- SrCaW2O8 (I-4m2): HSE06 theoretical minimum vertical gap between the valence and conduction bands 6.09 eV, theoretical E_g (with SOC) 6.09 eV, theoretical direct gap E_g,dir with spin-orbit coupling included 6.09 eV
- YPaV2O8 (I-4m2): r²SCAN depth of the other spin channel's band edge below the valence band maximum 3.17 eV, conduction band edge splitting ΔE_c between spin channels 0.06 eV
- MnTeY3 (P21/m, monoclinic): r2SCAN+rVV10 unscreened plasma frequency 1.56 eV, Fermi velocity v_F (rms) 1.89 ×10⁵ m/s, resistivity–mean free path product (ρλ) 43.1 ×10⁻¹⁶ Ω m², ω_p,min 0.93 eV, largest intraband plasma frequency 2.22 eV, best-axis ρλ 23.9 ×10⁻¹⁶ Ω m²
- LuAl (Pbcm): r²SCAN G 50.7 GPa, Young's modulus 124 GPa, Poisson's ratio 0.22, density ρ 7.70 g/cm^3, bulk modulus (K) 73.5 GPa, elastic anisotropy (universal index) 0.15
- LiAc2InS5 (Cmc21): r²SCAN average net Bader charge per Li atom 0.90 e, average net Bader charge per In atom 1.36 e, average net Bader charge per Ac atom 2.10 e, average net Bader charge per S atom -1.29 e
- Cu9Ge4Sr (I4/mcm, tetragonal): r²SCAN Sr 4d partial density of states at the Fermi level per eV per Sr atom 0.29, Cu 3d partial density of states at the Fermi level per eV per Cu atom 0.061, Ge 4s partial density of states at the Fermi level per eV per Ge atom 0.028, Ge 4p partial density of states at the Fermi level per eV per Ge atom 0.23
- CaAg2(SeO3)2 (C2/m): r²SCAN (remark: elastically unstable) elastic stiffness constant C44 -1.3 GPa, elastic stiffness constant C55 32.8 GPa, elastic stiffness constant C66 9.6 GPa, elastic stiffness constant C15 32.6 GPa, elastic stiffness constant C25 -1.9 GPa, elastic stiffness constant C35 -1.1 GPa
- Fe3Pd4 (C2/m, monoclinic): r²SCAN G 50.5 GPa, Young's modulus 138 GPa, Poisson's ratio 0.37, density ρ 10.1 g/cm^3, bulk modulus (K) 175 GPa, elastic anisotropy (universal index) 2.6
- Cl2CsKO8 (R-3m, rhombohedral): r²SCAN G 6.2 GPa, Young's modulus 16.6 GPa, Poisson's ratio 0.33, density ρ 2.99 g/cm^3, bulk modulus (K) 16.1 GPa, elastic anisotropy (universal index) 2.6
- IrPd5 (Cmmm, orthorhombic): r²SCAN Ir 5d electron count per atom (filled states) 7.9, barycentre of the filled part of the Ir 5d band referenced to the Fermi energy -2.82 eV, Pd 4d electron count per atom (filled states) 9.2, barycentre of the filled part of the Pd 4d band referenced to the Fermi energy -2.84 eV
- MnSn2Ti6 (P-62m, hexagonal): r²SCAN average net Bader charge per Ti atom 0.94 e, average net Bader charge per Mn atom -2.31 e, average net Bader charge per Sn atom -1.65 e
- Sn4Sr3Zn2 (C2/m, monoclinic): r²SCAN theoretical band-gap energy 0.00 eV
- Sr2PtGe2 (C2/m): r²SCAN ε′(633 nm) 4.5, imaginary part of the dielectric constant at a wavelength of 633 nm 9.6
- Br6CePb (R-3, rhombohedral): r2SCAN+rVV10 average net Bader charge per Pb atom 1.24 e, average net Bader charge per Ce atom 2.05 e, average net Bader charge per Br atom -0.55 e
- In7Sr2 (P-3m1, trigonal): r²SCAN In 5s electron count per atom (filled states) 1.2, barycentre of the filled part of the In 5s band referenced to the Fermi energy -5.35 eV, In 5p electron count per atom (filled states) 2.2, barycentre of the filled part of the In 5p band referenced to the Fermi energy -2.81 eV
- Cl6Cs2V (I4/mmm, tetragonal): r2SCAN+U+rVV10 local magnetic moment on V 0.97 μ_B